Computed values

At the r2SCAN level, an O atom (bonded to 2 Ga and 1 Zn; 3.30 Å from the defect) at an O vacancy (charge 0; the missing O was bonded to 3 Ga; nearest metals Ga at 1.5 Å, Ga at 1.7 Å, Ga at 2.6 Å, Ga at 3.4 Å and Zn at 3.4 Å) in amorphous In-Ga-Zn oxide (In:Ga:Zn = 1:2:1) (remark: not checked against measurements; a learned potential made the glass; with the core hole its sign may differ) shows a ΔE_B(O 1s, initial state) with respect to the pristine-film O average of -0.65 eV and a ΔE_B(O 1s, initial state) with respect to the same site in the defect-free cell of -0.10 eV.